{"formula": "tetragonal Cs2TeSeO8", "sg": "I-4m2, tetragonal", "xc": "r²SCAN", "remark": "doubtful: the cell and its end members may not have kept one structure", "mixing energy relative to CsSeO4 and CsTeO4 in the I41/amd structure [meV per atom]": 1.033}